Calculated properties

Compound & System & Functional & Remark & ΔE_diss(0 K) [eV] \\
\hline
the gas-phase dissociation CoCp(chd) → CoCp + chd & chd: 1,3-cyclohexadiene & PBE0-D3(BJ)//ωB97X-D3(BJ) & not checked against measurements & 2.38 \\
gas-phase dissociation WO2(OtBu)2 → WO2(OtBu) + OtBu & - & ωB97M-V//ωB97X-D3(BJ) & not checked against measurements & 4.78 \\